Sn<sub>2</sub>Pt<sub>2</sub>S<sub>3</sub>Se<sub>5</sub>, nanosheet / MS2 (remark: doubtful) / ionization energy 6.18 eV
Sn3SSe5, Bi substituting for Se (site 3 of 5) in a sheet, 1 in 15 / hybrid DFT (HSE06) (remark: doubtful) / electron affinity 5.31 eV
BaH<sub>2</sub>GeO<sub>4</sub> (space group I-42d) / WC (remark: doubtful) / hole mass (harmonic mean over directions) 3.958 m_e
MgPbCSe (space group R3m), (11-20) surface, 3.9 Å film / DFT-PBEsol / surface energy 0.46 J/m2
VWCN (11-20) (space group R3m), film thickness 7.5 Å / DFT-PBE (remark: doubtful: it includes the strain energy of another functional's geometry) / surface energy 2.26 J/m2
GaAl<sub>3</sub>P<sub>3</sub>As (11-20) (space group R3m), film thickness 3.9 Å / DFT (LDA) / mean distance to the nearest neighbour 2.294 Å / distance between the film's outermost nuclei 2.598 Å / shortest distance between two atoms 2.264 Å
Mg<sub>5</sub>ZnO<sub>6</sub> (space group Cmmm), V<sub>Mg</sub><sup>0</sup> (site 3 of 3), 24 atoms per supercell / PBE0 (remark: doubtful: the moment doesn't fit the electron count, so bands are partly filled on this k-mesh) / computed widest gap near the Fermi level 4.405 eV / computed gap between filled and empty levels 0.000 eV / net spin moment of the cell 1.25 μB / largest spin moment on one atom 0.255 μB
TaTiO<sub>4</sub> (010) (space group Cmmm), film thickness 13.6 Å / DFT (LDA) / work function 4.70 eV